First-principles data

Calculations on diffusion of the Ta vacancy along the (10-13) twin boundary in WC-type TaN with DFT (r2SCAN) (remark: not checked against measurements) yield a segregation energy from the same defect in bulk TaN (negative if bound) of -1.29 eV.